{"formula": "α-rubidium azide", "case": "Ca at the Rb position (CaRb), 1 in 8", "xc": "HSE06 hybrid DFT", "calculated widest gap near the Fermi level [eV]": 4.933, "calculated gap between filled and empty levels [eV]": 0.000}
{"formula": "iridium(III) sulfide (Ir2S3)", "sg": "Pbcn, #60", "xc": "HISS+SOC", "calculated widest gap near the Fermi level [eV]": 2.312, "calculated gap between filled and empty levels [eV]": 2.312}
{"formula": "GaIn2Sc5N8", "sg": "Cm, #8", "xc": "HSE06 hybrid DFT", "calculated widest gap near the Fermi level [eV]": 2.358, "calculated gap between filled and empty levels [eV]": 2.358}
{"formula": "Mg11MnB4N12", "sg": "I4/mmm", "case": "middle pair", "xc": "MS-PBEl", "calculated widest gap near the Fermi level [eV]": 0.571, "calculated gap between filled and empty levels [eV]": 0.571}